{"formula": "metal-ferroelectric-metal stack of (111)-oriented Pca2_1 Hf0.5Zr0.5O2 and Rh(111) electrodes at zero bias", "case": "6 cation planes thick, ordered alloy, fcc Rh strained to fit the film, abrupt single-domain model, polarization counted from cubic fluorite, with 1/2 H added for each outermost cation at its top interface, polarized away from the top interface", "xc": "r2SCAN+rVV10", "remark": "not checked against measurements", "normal component of the zero-field polarization for the geometry of the film's central layers, measured from centrosymmetric cubic fluorite [μC cm⁻²]": 32.1, "electric displacement field at the center of the film [μC cm⁻²]": 32.2, "out-of-plane strain at the film center relative to bulk with the same in-plane lattice parameters [%]": 0.0, "mean out-of-plane polar cation–anion displacement δ_z in the bulk crystal [Å]": 0.17}